First-principles data

## TiCo2Al5 (space group I4/mmm), neutral C interstitial defect, 32-atom cell, from the pure elements
vdW-DF2 results
remark: doubtful: it includes the strain energy of another functional's geometry
energy of formation: 0.42 eV

## MoVS2Se2 (space group P-6m2), neutral Se antisite on the S site, 24-atom cell, from the pure elements
r²SCAN+rVV10 results
energy of formation: 0.36 eV

## K2SiH6 (space group P-3m1), neutral Si vacancy, 54-atom cell, from the pure elements
PET-OMat-S (machine-learned potential) results
energy of formation: 1.74 eV

## ZrWO4 (space group I4_1/amd), neutral Ne interstitial defect, 24-atom cell, from the pure elements
rev-vdW-DF2 results
remark: doubtful: it includes the strain energy of another functional's geometry
energy of formation: 3.64 eV

## Zr5Sb3P (space group P6_3/mcm), neutral Sb antisite on the Zr site (17-fold site), 36-atom cell, from the pure elements
r²SCAN+SOC results
remark: doubtful: it includes the strain energy of another functional's geometry
energy of formation: 3.95 eV

## CaSnN2 (space group I-42d), neutral Ca self-interstitial, 32-atom cell, from the pure elements
r²SCAN results
energy of formation: 2.31 eV

## InAl4PAs4 (space group Imm2), neutral H interstitial defect, 50-atom cell, from the pure elements
BEEF-vdW results
remark: doubtful: it includes the strain energy of another functional's geometry
energy of formation: 2.10 eV

## RhAg8 (space group I4/mmm), neutral missing Ag atom (next to 10 Ag and 2 Rh), 27-atom cell, Rh-rich
PET-OMat-S (machine-learned potential) results
energy of formation: 1.08 eV

## Sr5Zn6 (space group Cmmm), neutral missing Zn atom (site 2 of 3), 33-atom cell, Sr-rich
PET-MAD-S 1.6 (machine-learned potential) results
energy of formation: 0.33 eV

## ZnO (space group P3m1), neutral H interstitial defect, 30-atom cell, O-rich
GGA-PBEsol results
energy of formation: 1.11 eV

## Si7C (space group I-42m), neutral C interstitial, 32-atom cell, Si-rich
SCAN results
remark: doubtful: it includes the strain energy of another functional's geometry
energy of formation: 2.25 eV

## BaSrCu2S2F2 (space group P4mm), neutral missing Cu atom, 32-atom cell, from the pure elements
OFR2 results
remark: doubtful: it includes the strain energy of another functional's geometry
energy of formation: 0.22 eV

## Mg3Au12In (space group P4/mmm), neutral missing Au atom (site 5 of 5), 32-atom cell, from the pure elements
r²SCAN-L results
remark: doubtful: it includes the strain energy of another functional's geometry
energy of formation: 0.15 eV

## Ge11Si (space group R3), neutral missing Ge atom (site 6 of 7), 48-atom cell, Si-rich
GGA-PBEsol results
energy of formation: 2.28 eV

## YRhBC (space group P4/nmm), neutral C antisite on the B site, 32-atom cell, from the pure elements
r²SCAN results
energy of formation: 0.77 eV

## In3Al2P2As3 (space group Imm2), neutral missing As atom (next to 2 Al and 2 In), 30-atom cell, from the pure elements
WC results
remark: doubtful: it includes the strain energy of another functional's geometry
energy of formation: 3.00 eV

## La3Rh2PtSn3 (space group P31m), neutral Pt antisite on the Rh site, 27-atom cell, from the pure elements
r²SCAN results
energy of formation: -0.84 eV

## La9In3C2 (space group P-3m1), neutral N interstitial defect, 28-atom cell, from the pure elements
HSE06 results
remark: doubtful: it includes the strain energy of another functional's geometry
energy of formation: -3.18 eV

## CaInGe (space group P6_3/mmc), neutral missing Ca atom (next to 6 Ge), 36-atom cell, from the pure elements
HSE06 results
remark: doubtful: it includes the strain energy of another functional's geometry
energy of formation: 2.45 eV

## KMnCl3 (space group P21/m), neutral F interstitial, 30-atom cell, from the pure elements
r²SCAN+rVV10 results
remark: not the ground state; doubtful: it includes the strain energy of another functional's geometry
energy of formation: -2.59 eV

## RuRh2Ga3 (space group P-3m1), neutral Ga vacancy (next to 7 Rh and 1 Ru), 36-atom cell, from the pure elements
SOGGA11 results
remark: doubtful: it includes the strain energy of another functional's geometry
energy of formation: 1.68 eV

## In3GaSeS3 (space group Pm), neutral S vacancy (next to 3 In), 32-atom cell, from the pure elements
GGA-PBEsol results
remark: doubtful: it relaxed to a cell whose proportions differ from the given one's by over 8%
energy of formation: 2.17 eV

## YAlSn2 (space group P4/mmm), neutral Y antisite on the Al site, 32-atom cell, from the pure elements
HSE06 results
remark: doubtful: it includes the strain energy of another functional's geometry
energy of formation: -1.06 eV

## La2Ni2GeSi (space group P4mm), neutral Ni antisite on the Ge site, 24-atom cell, from the pure elements
LDA results
remark: doubtful: it includes the strain energy of another functional's geometry
energy of formation: 1.95 eV